Calculated properties

Crystal & Space group & System & Method & Remark & Result \\
\hline
a-Ga2O3 & - & O atom (bonded to 2 Ga; 3.07 Å from the defect) at an O vacancy holding one H (charge +1; as H on metal; the missing O was bonded to 4 Ga; nearest metals Ga at 1.8 Å, Ga at 2.1 Å, Ga at 2.2 Å, Ga at 2.3 Å and Ga at 3.4 Å) & LAK on r2SCAN geometries & such values missed their lab check; a learned potential made the glass & NQCC C_Q for ¹⁷O 4.46 MHz \\
a-InGaZnO4 (low density, 4.75 g/cc) & - & Ga atom (neighbours O at 1.83, 1.86, 1.86 and 1.93 Å; nearest metal In at 2.99 Å), undefected host, quenched structure no. 3 & r2SCAN & not checked against measurements; a learned potential made the glass & initial-state Ga 1s core-level shift (CLS) from the mean Ga binding energy in the defect-free film -0.01 eV \\
gaseous NbPhF4 & - & - & PBE0-D3(BJ) & - & electric dipole moment 3.00 D; HOMO level -7.91 eV; calculated HOMO-LUMO separation 4.97 eV; zero-point vibrational energy 262.4 kJ/mol; standard molar entropy at 298 K 435 J/(mol K); strongest IR band position (harmonic) 724 cm^-1 \\
N on O's site in amorphous In-Zn oxide (In:Zn = 1:2) & - & at an O site originally bonded to Zn at 1.96 Å, In at 2.22 Å, In at 2.23 Å, In at 2.26 Å, Fermi level at the conduction band minimum, against ½N2 and ½O2 & r2SCAN & a learned potential made the glass; not checked against measurements, and a related check on crystals missed; a single hole may be bound too weakly; one site in one model & energy required to form the defect in charge state 0 4.71 eV \\
single bromine atom substituted into the tantalum lattice 2.2 Å beneath the (110) face & - & - & rev-vdW-DF2 & - & signed vertical distance of Br above the clean slab's top atoms -2.70 Å; Br displacement from the ideal lattice site 0.46 Å; nearest-neighbor Br–Ta distance 2.62 Å; QTAIM charge of Br -0.78 e; greatest distance moved by a host atom 0.14 Å \\
a free-standing (112) film of 16 cation layers cut from tetragonal (P42/nmc) HfO2 & - & indexed on a 3.6 × 3.6 × 5.2 Å cell, bare, held to its symmetry & PBEsol on r2SCAN+rVV10 geometries & not checked against measurements; keeps its phase only while its symmetry is held & E_surf (mean of both faces) 1.71 J/m^2; relative energy ΔE referenced to monoclinic P21/c bulk 377.1 meV per cation; abs. face-to-face vacuum-level offset 0.00 eV \\
solid Zr(C14H25N2)2(NEt2)2 (C14H25N2 has SMILES CC(=NC1CCCCC1)[N-]C1CCCCC1) & - & P21/c molecular crystal with 4 formula units in the primitive unit cell & rev-vdW-DF2 & this method missed its lab check on differences between like compounds; this functional's sublimation energies depend on the pseudopotentials & static sublimation energy without vibrational contributions 190.3 kJ/mol; subl. enthalpy (298 K, ΔE_static − 2RT approximation) 185.4 kJ/mol; crystal dissociation energy into unrelaxed monomers 198.7 kJ/mol; conformational energy change from the in-crystal to the relaxed gas-phase geometry -8.4 kJ/mol \\
Ru (ruthenium) & P6_3/mmc & Mg replacing Ru at the peak of the γ-surface path for a 1/3[-12-10] displacement on (10-10) & RPBE on r2SCAN geometries & not checked against measurements & E_seg at the site nearest the fault plane, negative for binding -0.577 eV \\
ordered Hf0.5Zr0.5O2 & Pc & N_O center, polar orthorhombic phase, Hf and Zr in alternate (001) planes, charge -1, at a 4-fold site of O, C1 symmetry, atom: the defect's N, with 2 Hf, 2 Zr and 3 O as neighbours & RPBE at r2SCAN's lattice & - & Einstein wavenumber ν̃_E in the stiffest direction with the remaining atoms held fixed 675 cm^-1 \\
β-Si3N4(0001) with 6.0 NH2 and 6.0 NH per nm² & - & etch step (*N)2(*NH)SiF + HF(g) → (*N)2SiF2···*NH2 (HF adding across the Si-N back bond (to *NH); biaxially strained by +2%), 1.56 nm² cell & r2SCAN+rVV10 & this method missed its lab check on barriers & activation energy from the adsorbed state 0.99 eV; transition-state energy minus the sum of the isolated reactant energies 0.47 eV; Ea (reverse) 0.41 eV \\
cod/Rh(211) & - & 1.78 nm² cell, cod: 1,5-cyclooctadiene & r2SCAN+rVV10//rev-vdW-DF2 & not checked against measurements; a forced packing, past saturation; the slab's lower magnetic state isn't used & average E_ads at 3.4 adsorbates/nm², negative for exothermic adsorption -1.81 eV \\
*Al(C2H5)2 + *CoCl2 → *Al(C2H5)2Cl + *CoCl on the mixed Al/Co-terminated CoAl(110) surface & - & - & r2SCAN+rVV10//rev-vdW-DF2 & the same calculation in rev-vdW-DF2 missed its lab check; the energy of spin polarization is rev-vdW-DF2's; the saddle has no imaginary mode on a rigid slab; close to its periodic image, so may depend on the cell's size; may be too high, as its change with spin is borrowed; the saddle is only one stage's, and another may be higher; the barrier may be too low, as DFT didn't follow the whole path; DFT didn't follow the whole path; the slab's lower magnetic state isn't used & activation barrier with respect to the separately adsorbed reactants 0.86 eV \\
gaseous HSCH & - & - & ωB97M-V//ωB97X-D3(BJ) & not checked against measurements & adiabatic EA 0.36 eV \\
AlN (aluminum nitride) & - & P_Al center, charge -1, spin 1/2, about Cs symmetry, nucleus: Al with 4 N at 1.87 to 1.94 Å, 3.09 Å from the atom with the most spin, mean of 2 alike & PBEsol on HSE06 geometries & this charge is never the stable one & quadrupole coupling constant CQ(²⁷Al) 3.82 MHz; ∫(ρ↑ − ρ↓) dV over the atom's Voronoi cell 0.006 electrons \\
dissociative (e,2e) reaction of gas-phase TaCl5 leading to neutral TaCl4 and the Cl⁺ ion & - & - & B2GP-PLYP-D3(BJ)//ωB97X-D3(BJ) & not checked against measurements & minimum energy thermochemically required for the reaction at 0 K 16.61 eV \\
Gd-substituted polar orthorhombic ZrO2 with Gd on 6.25% of cation sites and 1.56% of the O sites vacant to compensate it & - & +1% biaxial strain relative to the polar phase's (001) plane, lowest-energy orientation for this phase, one Zr30Gd2O63 SQS cell & r2SCAN+rVV10 & not checked against measurements & energy relative to the polar orthorhombic Pca2_1 film -5.3 meV per formula unit \\
aqueous-phase complex formation equilibrium [Ga(H2O)6]³⁺ + NO3⁻ ⇄ [Ga(NO3)(H2O)5]²⁺ + H2O & - & ligand, in any protonation state: nitrate & PBE0-D3(BJ)/SMD//B3LYP-D4 with no outer waters & the same calculation in ωB97M-V/SMD missed its lab check; the method's mean absolute error on like measurements is 8.8 log units & log stability constant (log₁₀ K) at 25 °C 2.6 \\
amorphous indium-gallium oxide (3:1 In:Ga) & - & O atom (bonded to 3 In; 1.88 Å from the defect) at interstitial H (charge +1; as a hydroxyl; nearest metals Ga at 2.4 Å, In at 2.5 Å, Ga at 2.5 Å, In at 2.6 Å and In at 3.3 Å) & HSE06 on r2SCAN geometries & such values missed their lab check; a learned potential made the glass & NQCC C_Q for ¹⁷O 4.23 MHz \\
alpha-quartz silica & - & Al_Si-Ge_Si complex, charge 0, spin 1/2, about C1 symmetry, nucleus: Ge with 4 O at 1.71 to 1.80 Å, part of the defect, 1.8 Å from the atom with the most spin & PBEsol on HSE06 geometries & HSE06, which gave the structure, may spread the hole too far & e²qQ/h of ⁷³Ge -19.7 MHz; ∫(ρ↑ − ρ↓) dV over the atom's Voronoi cell -0.005 electrons \\
wurtzite GaN co-doped with Zn (8.33% of cation sites) and Ta (4.17% of cation sites) & - & fully relaxed, single Ga42Zn4Ta2N48 SQS & PBEsol & not checked against measurements & open-circuit LA velocity along c, vL^D 7.50 km/s \\
amorphous MoO3 with 4.1 OH/nm² (model of the native oxide on Mo) & - & reaction O-H* + Ru(tmm)(CO)3 → O-Ru(CO)3(tmm·H)* (Ru(tmm)(CO)3 = tricarbonyl(trimethylenemethane)ruthenium) at a full inhibitor layer of 3-hexyne (bound by hexyne + H* → C6H11*; 2.7 per nm²), less one molecule per cell,, 1.46 nm² slab cell, gas phase at 10 Pa & transition-state theory on optB88-vdW//r2SCAN+rVV10 & not checked against measurements; a surface atom is drawn up, over an unknown barrier; an unconfirmed saddle; one patch of a glass that a learned potential made; the product can fall back, so it assumes a further step that takes 1 s; with estimated vibrations & log₁₀ of the net reaction rate per surface site (s⁻¹) at 150 °C, side reactions ignored -9.2; log₁₀ of the net reaction rate per surface site (s⁻¹) at 250 °C, side reactions ignored -9.0; log₁₀ of the net reaction rate per surface site (s⁻¹) at 350 °C, side reactions ignored -9.7 \\
hydrogenated amorphous silicon carbonitride (SiCN:H) with 21% H (modelled as Si46N32C26H28) & - & reaction Si-H + H2O → Si-OH + H2 of one molecule with one Si-H bond, at one 1.48 Å bond picked as typical, with the attacked Si bonded to 1 H, 1 N and 2 C, and the leaving H to 1 Si & r2SCAN on r2SCAN+rVV10 geometries & the same calculation in r2SCAN+rVV10 missed its lab check on reaction energies; the glass is a bond-switching model; this glass's gap and easiest reactions may be those of defects & energy of reaction (referenced to the free gas and pristine glass, with the byproduct desorbed to the gas phase, negative when favorable) -0.75 eV \\
La-doped wurtzite Al0.75Sc0.25N with La on 8.33% of cation sites & - & (0001) film, εxx = εyy = +3%, single SQS cell (Al32Sc12La4N48) & r2SCAN+rVV10 & - & average Z*_Born(N) for directions perpendicular to c -2.84 e; mean transverse (Born) effective charge Z*T of N for displacement and polarization along c -3.04 e \\
isolated Re atom on a suspended pristine GaS monolayer & - & - & rev-vdW-DF2 on r2SCAN+rVV10 geometries & not checked against measurements; may not be converged; the highest hop lies on one face, not in the crossing & energy barrier for passing through the monolayer from its lowest-energy site 4.08 eV \\
HCOOH* → CHOH* + O* on Mo(110) precovered with 6.2 O/nm² & - & surface cell area 1.12 nm² & harmonic transition-state theory on optB88-vdW//rev-vdW-DF2 & the same calculation in rev-vdW-DF2 missed its lab check on clean surfaces' barriers; the barrier may be too high, as the path starts above the reactants' lowest state; any barrier to entering the layer is left out & log10 of the probability of reaction per impinging gas molecule at 300 °C, provided the layer does not block it 0.0 \\
unsupported (100) slab of rutile SnO2 (space group P42/mnm) containing 6 cation layers & - & 1:1 replacement of oxygen by NH, 2 per side in a 30 Å² (2×1) cell & r2SCAN+rVV10 & not checked against measurements; sensitive to the arrangement of H & bond length averaged over cation layer 1 counting inward from the surface with the higher vacuum level E_vac 2.073 Å; bond length averaged over cation layer 2 counting inward from the surface with the higher vacuum level E_vac 2.072 Å; bond length averaged over cation layer 3 counting inward from the surface with the higher vacuum level E_vac 2.062 Å; bond length averaged over cation layer 4 counting inward from the surface with the higher vacuum level E_vac 2.062 Å; bond length averaged over cation layer 5 counting inward from the surface with the higher vacuum level E_vac 2.069 Å; bond length averaged over cation layer 6 counting inward from the surface with the higher vacuum level E_vac 2.069 Å \\
amorphous In-Ga-Zn oxide (In:Ga:Zn = 1:1:2) & - & O atom (bonded to 1 Ga and 3 Zn; 2.71 Å from the defect) at interstitial H (charge -1; as a hydroxyl; nearest metals Zn at 2.3 Å, Zn at 2.4 Å, In at 2.5 Å, Ga at 2.6 Å and Ga at 2.8 Å) & HSE06 on r2SCAN geometries & such values missed their lab check; a learned potential made the glass; it may ionize in a larger cell; metals trap two of the electrons, and in HSE06 such forms are almost never as stable as charge +1 & NQCC C_Q for ¹⁷O -3.12 MHz \\
Si (silicon) & - & Ge_Si-V_Si complex, spin magnetic moments of 0 and 1 μB in charge states 0 and -1, respectively, metastable in charge state -1 & DD-r2SCAN + one-dimensional multiphonon theory with HSE06 coupling & the spin is unsure; a lower electronic state was found; from an extrapolated curve; such values missed their lab check badly, and real capture can be far faster & direct multiphonon electron capture cross-section at 300 K, charge state 0 1.7e-16 cm² \\
Si4O5N2 (amorphous) & - & reaction Si-N + HF → Si-F + H-N of one molecule with one Si-N bond, at one 1.84 Å Si–N bond selected for a low-energy product, attacked Si coordinated by 3 O and 1 N, leaving N by 3 Si at 110° and 142° to that bond & r2SCAN+rVV10 & this method missed its lab check on reaction energies; a learned potential made the glass & reaction free energy (25 °C, 1 bar of each gas) -2.33 eV; reaction free energy (400 °C, 1 bar of each gas) -1.74 eV; reaction free energy (900 °C, 1 bar of each gas) -0.98 eV \\
the gas-phase reaction BEt3 + H2S → BEt2(SH) + C2H6 & - & - & CCSD(T)//PBE0-D3(BJ) & not checked against measurements & enthalpy of reaction at 298 K -85.1 kJ/mol \\
breaking of the Ge-O bond in a cluster model of GeO2, GeCl(OH)2-OGeH3, on reaction with HCl in the aqueous phase & - & extra explicit H2O: 3, etchant: 1 mol/L, preassociated, mechanism: associative & ωB97M-V/C-PCM//B3LYP-D4 & this method missed its lab check; in ωB97M-V/SMD it lies below a neighboring minimum, so is no barrier from that side & relative free energy of the second transition structure (H transfer) at 25 °C, with the sum of the isolated reactants set to zero 15.9 kJ/mol \\
wurtzite AlN with Gd on 16.7% of the cation sites & - & (0001) film at -2% biaxial strain, one quasi-random Al40Gd8N48 cell & PBEsol & not checked against measurements & lattice parameter a 3.169 Å; lattice constant c 5.185 Å \\